Calculated properties

initially bare MgO(100), with O replaced by 2 F at 2.8 per nm², recoil ejection of MgF from the surface, kick along the outward normal to the group MgF as a whole with ligands that it shared with its neighbours, which has 3 Mg-F and 1 F-Mg bonds to the surface and whose Mg is outermost, 1.41 nm² cell at 0 K
functional: HSE06 on r²SCAN geometries
remark: not checked against measurements
energy to remove a neutral MgF fragment to infinity without any relaxation: 11.11 eV

cubic Sc₂O₃, diffusion of the Sn_{Sc}-V_{Sc} complex, path: the lowest for long-range travel, charge -2
functional: DFT-r2SCAN
remark: a rival form or path lies close; not checked against measurements
migration barrier at a hydrostatic volumetric strain of -1.5%: 2.872 eV
migration barrier at a hydrostatic volumetric strain of +1.5%: 2.797 eV
migration energy at -2% biaxial strain in the (001) plane for the most favorable orientation: 2.631 eV
migration energy at +2% biaxial strain in the (001) plane for the most favorable orientation: 2.404 eV
activation energy for migration in the most favorable orientation, uniaxially stressed along [110] to -1% strain: 2.809 eV
activation energy for migration in the most favorable orientation, uniaxially stressed along [110] to +1% strain: 2.723 eV

3C-SiC [F-43m], Au on Si's site, net spin 3 μB at charge 0 and 2 μB at charge -1
functional: HSE06 + one-dimensional multiphonon theory
remark: the spin is unsure; other routes probably dominate; such values missed their lab check badly, and real capture can be far faster
σp (direct multiphonon, 300 K, q = -1): 1.6e-23 cm²
σp (direct multiphonon, 150 K, q = -1): 8.4e-24 cm²
σp (direct multiphonon, 450 K, q = -1): 5.5e-23 cm²
hole capture coefficient Cp at 300 K by direct multiphonon capture, initial charge state -1: 1.5e-16 cm³/s
Ea(σp) near 300 K, q = -1 before capture: 0.06 eV

CuAu-I ordered In₀.₅Ga₀.₅As, Cu-for-Ga substitution, M_tot = 1 μ_B at q = -1, M_tot = 0 μ_B at q = -2
functional: DD-r²SCAN
remark: such values missed their lab check
FWHM at 0 K of the luminescence from hole capture by a centre of charge -2: 0.08 eV

H₂O + Cl → HCl + OH reaction with all species adsorbed on Rh(100)
functional: RPBE//rev-vdW-DF2
remark: only an estimate, as no saddle converged; a reactant or product has no intact minimum
reaction barrier referenced to the separately adsorbed reactants: 1.64 eV

substitutional Cu on the Si site at the Si-terminated CoSi₂(111)/N-terminated WC-type TaN(0001) coincidence interface, 0.86 nm² of interface per solute atom, surface cell ratio 7:12, relative rotation 10.9°, residual TaN strain -2.2% / -2.2%
functional: DFT-PBEsol
remark: not checked against measurements; an idealized interface, with no sites tried inside the TaN; a lower structure may exist; the clean interface may be only metastable
minimum segregation energy over all sites, relative to a substitutional site in bulk CoSi₂ (negative if bound): -0.98 eV

β-Si₃N₄(0001) (NH₂: 6.0/nm², NH: 6.0/nm²), reaction N-SiH3* + N2H4 → N-SiH2(NHNH2)* + H2 (co-reactant's ligand exchange; following N-H* + SiH3(NiPr2) → N-SiH3* + HNiPr2; the grafted Si is bonded to one NH of the surface), 1.50 nm² supercell
functional: HSE06-D3(BJ)//r²SCAN+rVV10 with a CCSD(T) cluster correction
remark: r2SCAN+rVV10 missed its lab check on barriers; a higher saddle may lie on the way; the saddle covers only a later part of the step
reaction barrier with respect to the adsorbed initial state: 1.58 eV
ΔETS (vs. separated reactants): 1.15 eV

Si₀.₅Ge₀.₅(100) with the buckled-dimer p(2×2) reconstruction, originally bare, with an adsorbed O density of 6.5 atoms nm⁻², reaction H2O(g) → O(surface) + H2(g), 1.23 nm² surface cell
functional: HSE06//r²SCAN+rVV10
remark: r2SCAN+rVV10 missed its lab check on metals; a rebuilt layer, which a real surface needn't reach; one random arrangement of the alloy
mean reaction energy between zero coverage and this coverage: -1.39 eV

wurtzite ZnO, Au-for-Zn substitution, energetically preferred configuration in each charge state
functional: DFT-HSE06
remark: it may have changed its form; not checked against measurements
change in defect formation energy at -2% biaxial strain in the (001) plane for charge state 0: 201 meV

Pt₂Al₃ [P3̄m1], freestanding 0.63-nm-thick (011̄2)-oriented thin film, at 300 K, for charge transport in the [011̄1̄] direction in a slab of 9 atomic planes
functional: RPBE on rescaled r²SCAN geometries
remark: not checked against measurements
Sharvin conductance per unit width with EF shifted by -0.2 eV: 4.09 G₀/nm
Sharvin conductance per unit width with EF shifted by -0.1 eV: 3.78 G₀/nm
Sharvin conductance per unit width with EF shifted by +0.1 eV: 2.76 G₀/nm
Sharvin conductance per unit width with EF shifted by +0.2 eV: 2.40 G₀/nm

amorphous In-Ga-Zn oxide (In:Ga:Zn = 1:1:2), In atom (bonded to 6 O; 3.08 Å from the defect) at interstitial H (charge -1; as a hydroxyl; nearest metals Zn at 2.5 Å, Zn at 2.5 Å, Zn at 2.7 Å, Ga at 2.8 Å and In at 3.1 Å)
functional: LAK on r²SCAN geometries
remark: such values missed their lab check, which had only other elements; a learned potential made the glass; it may ionize in a larger cell; metals trap two of the electrons, and in HSE06 such forms are almost never as stable as charge +1; includes a lasting rearrangement of the glass
¹¹⁵In C_Q: 152 MHz

silicon vacancy near the interface between SiO₂ and Si(001) in model 3, 2.1 Å on the Si side of interface 1, site bonded to 4 Si atoms
functional: DFT-HSE06
remark: one site in one model; one charge is only metastable; the defect moves or rebonds away from this site; includes a wider rearrangement of the stack; its rebonding leaves an atom further out short of a bond; this method missed its lab check; includes rebonding
ΔQ = (Σ mi ΔR_i²)^½ between charge states -1 and -2: 10.6 amu^½ Å

Mg-doped polar orthorhombic (Pca2_1) ZrO₂ with Mg on 3.12% of cation sites, compensating vacancies on 1.56% and uncompensated vacancies on 1.56% of the O sites, unstressed, one Zr₃₁MgO₆₂ special quasi-random structure, single-domain, long axis labelled 1, positive 3 along the polarization relative to the fluorite parent phase
functional: r²SCAN+rVV10
remark: not checked against measurements
elastic stiffness constant C11: 354 GPa
elastic stiffness constant C22: 368 GPa
elastic stiffness constant C33: 364 GPa
elastic stiffness constant C23: 123 GPa
elastic stiffness constant C13: 109 GPa
elastic stiffness constant C12: 140 GPa

zinc-blende InP [F4̄3m], Cu-for-In substitution
functional: DFT-HSE06
shortest Cu–P bond length, q = -1: 2.35 Å
off-centre displacement of the Cu atom at charge -1: 0.01 Å
shortest Cu–P bond length, q = -2: 2.31 Å
off-centre displacement of the Cu atom at charge -2: 0.03 Å

amorphous In-Ga-Zn oxide (In:Ga:Zn = 2:3:1), O atom (bonded to 2 In and 2 Ga; 3.19 Å from the defect) at interstitial H (charge -1; as a hydroxyl; nearest metals In at 2.3 Å, Ga at 2.5 Å, Ga at 2.6 Å, Ga at 2.7 Å and Zn at 3.0 Å)
functional: DFT-r2SCAN
remark: not checked against measurements; a learned potential made the glass; metals trap two of the electrons, and in HSE06 such forms are almost never as stable as charge +1; includes a lasting rearrangement of the glass; without the cell's charged background, about 0.2 eV higher per unit of positive charge; with the core hole its sign may differ
initial-state ΔBE(O 1s) vs. the O mean in the defect-free film: 0.05 eV
initial-state chemical shift of the O 1s XPS binding energy from the same atom's defect-free value: 0.10 eV

diamond cubic Si [Fd-3m], interstitial Ti, charge 0, spin 1, about C3v symmetry, nucleus: Si with 4 Si at 2.33 to 2.41 Å and 1 Ti at 2.47 Å, 2.47 Å from the atom with the most spin, mean of 3 alike
functional: DD-PBE0 on HSE06 geometries
remark: the ground state is unsure
site spin magnetisation (Voronoi-cell integration): 0.043 electrons

pristine tantalum (110) substrate, surface Ta atom (bonded to 10 Ta, and to Si of the adsorbate; 0.1 Å above the adsorbate-free surface's top heavy atom) beside the adsorbed product of the step SiH3* → SiH2* + H* (earlier: SiH4 dissociates at its bond to H), adsorbate coverage of 0.81 per nm²
functional: PBEsol ΔSCF on r²SCAN+rVV10 geometries
remark: its lab check passed, but had no case like this; the product may have lower forms
Ta 4f7/2 core-level binding energy (CLBE, Fermi-level reference, aligned to one measured peak): 22.01 eV
binding energy offset of the tantalum 4f7/2 photoemission peak from the substrate's own peak: 0.44 eV

Ni in place of one Ti atom 2.8 Å below the Si/Ti-terminated C54-TiSi2(131) surface, axes a < b < c
functional: RPBE on rescaled rev-vdW-DF2 geometries
remark: the same calculation in rev-vdW-DF2 missed its lab check on pure metals
substitutional formation energy referenced to ferromagnetic solid Ni and to solid Ti: 1.79 eV
energy change on moving the impurity to this site from an equivalent site 4.6 Å below the surface: 0.17 eV

initially bare monoclinic WO3(001), after adsorbing 2.8 HF per nm², removal of one surface atom as WO2F2(g), 1.08 nm² cell
functional: rev-vdW-DF2//r²SCAN+rVV10
remark: not checked against measurements; an upper bound
energy required for removal at the least strongly held site found, any ligands being taken from the surface: 3.62 eV

monoclinic HfO2 [P21/c], S on O's site next to S on O's site, charge 0, on the O site with 3 Hf at 2.04 to 2.14 Å, atom: S with 6 Hf at 2.42 to 3.24 Å, 7 O at 2.64 to 2.92 Å and 1 S at 2.92 Å, part of the defect
functional: DFT-r2SCAN
S Bader charge q (ground state): -1.11 e

CuCl (110), top Cu atom (originally bonded to 3 Cl) carrying 1 SCH3 (the surface has 1 Cl fewer), 1.60 nm² surface cell
functional: r²SCAN+rVV10
remark: the whole slab distorted, so it may not be the real surface
Bader charge of the Cu atom: 0.56 e
total Bader charge of the ligands: -0.34 e
Cu atom outward displacement: 0.15 Å
shortest copper–surface bond length: 2.24 Å
number of surface bonds retained by the Cu atom: 2

gaseous LaCp2(SiH3), name: bis(cyclopentadienyl)(silyl)lanthanum
functional: ωB97X-D3(BJ)
center-to-ligand d_min(La–C): 2.737 Å
largest La–C separation between centre and ligand: 2.785 Å
R_La–Si: 2.979 Å
centroid–La–centroid angle of the Cp rings: 131 deg
∠Cp–La–Si: 100 deg

the reactant complex of the gas-phase abstraction Ir(acac)(CO)2 + O → Ir(CH3C(O)CHC(CH2)O)(CO)2 + OH, triplet; acac: acetylacetonate
functional: r²SCAN-D4//ωB97X-D3(BJ)
remark: not checked against measurements
enthalpy relative to the separated reactants at 298 K: -127.1 kJ/mol

hexagonal wurtzite Zn₀.₆₇Mg₀.₃₃O(0001) slab between the Ir-terminated (001) surfaces of two IrAl electrodes shorted together, thickness 8 cation layers, zigzag-chain ordering of the minority cation, IrAl in the CsCl structure strained to the film's in-plane lattice, single domain, abrupt interfaces
functional: r²SCAN+rVV10
remark: not checked against measurements; the electrode is strained by up to 6.2%; a band edge is near the Fermi level in r2SCAN+rVV10, so carriers may spill into the film
zero-field OOP polarization of the mid-film geometry (layered-hexagonal ref.): 84.7 μC cm⁻²
electric displacement field (D) at the film midplane: 86.3 μC cm⁻²

O-vacancy defect near the interface between HfO₂ and GaN(0001), 1.9 Å into amorphous HfO₂ from interface 2 (N face, (0001̄), of GaN), site bonded to 2 Hf
functional: TASK
remark: one site in one model; one charge is only metastable; the glass itself may hold the carrier; the same calculation in HSE06 missed its lab check
Et − Ev (-1/-2), GaN: 3.58 eV

the reactant complex of the gas-phase ligand exchange SiH3N(CH3)2 + Ga(CH3)3 → SiH2(CH3)(N(CH3)2) + GaH(CH3)2, singlet
functional: r²SCAN-D4//ωB97X-D3(BJ)
remark: not checked against measurements
enthalpy relative to the separated reactants at 298 K: -68.8 kJ/mol

gaseous HfCl3(OCH2CF3), name: trichloro(2,2,2-trifluoroethoxo)hafnium
functional: binary-encounter-Bethe (BEB) theory on Hartree-Fock orbitals with an ωB97M-V threshold
remark: not checked against measurements
rate coefficient for ionization by electron impact (Maxwell–Boltzmann distribution, k_BT_e = 2 eV): 1.8e-16 m³/s

Si2N2O [Cmc21], Ti on Si's site, net spin 0 μB at charge 0 and 1 μB at charge -1
functional: HSE06 + one-dimensional multiphonon theory
remark: such values missed their lab check badly, and real capture can be far faster
direct nonradiative multiphonon electron capture cross section at T = 300 K, initial charge state 0: 6.5e-21 cm²
direct nonradiative multiphonon electron capture cross section at T = 150 K, initial charge state 0: 4.4e-21 cm²
direct nonradiative multiphonon electron capture cross section at T = 450 K, initial charge state 0: 1.3e-20 cm²
electron trapping coefficient at 300 K via direct multiphonon emission, trap charge state 0 prior to capture: 1.1e-13 cm³/s
activation energy of the electron capture cross-section near 300 K, charge state 0: 0.03 eV

a free-standing (001) film of 6 cation layers cut from monoclinic (P21/c) HfO2, 2×1 cell, bare, doped with 1 La for Hf and 1 interstitial H per 53 Å² cell, dopants in the middle layers
functional: r²SCAN+rVV10
remark: not checked against measurements
mean change on doping in the bond vectors of cation layer 1, counted from the surface, mean of both faces: 0.07 Å
mean change on doping in the bond vectors of cation layer 2, counted from the surface, mean of both faces: 0.12 Å
mean change on doping in the bond vectors of cation layer 3, counted from the surface, mean of both faces: 0.19 Å

dried amorphous SiO2, with strained, exposed Si and 1.4 free OH per nm², C atom (bonded to H and 2 C; one of 5 alike) of intact adsorbed benzaldehyde, coverage 0.69 per nm²
functional: HSE06 ΔSCF on r²SCAN+rVV10 geometries
remark: not checked against measurements; one small patch, and a learned potential made the glass; the surface is metastable, as it has a lower form; at best metastable, as a reacted form is lower; less sure, as electrons probably drifted into a level that the hole pulls down
core-level C 1s binding-energy shift (relative to C bonded to H and 2 C in gaseous benzaldehyde, a mean over 5 such atoms): 0.56 eV

Ru2Al3 [I4/mmm], Br migration by the interstitial mechanism, in the fastest direction, within the (001) plane, under 1 bar of Br2, as if the solution stayed dilute and no compound formed
functional: r²SCAN+rVV10 + harmonic transition-state theory on rescaled r²SCAN geometries and vibrations
remark: not checked against measurements; the small cell strains the interstitial, raising its energy; the small cell strains the saddle, raising its energy; reaching this path from the most stable site may cost more
log₁₀[Φ/(atoms m⁻¹ s⁻¹)] at 100 °C: -95.7
log₁₀[Φ/(atoms m⁻¹ s⁻¹)] at 400 °C: -45.4
log₁₀[Φ/(atoms m⁻¹ s⁻¹)] at 800 °C: -22.0

Hf on Ru's site in amorphous Ru50Zr50, mean over sites
functional: DFT-r2SCAN
remark: a learned potential made the glass
net Bader charge of Hf: 0.85 e
V_Bader(Hf): 17.1 Å³
Hf magnetic moment: 0 Bohr magnetons
distance from Hf to its nearest neighbor: 2.55 Å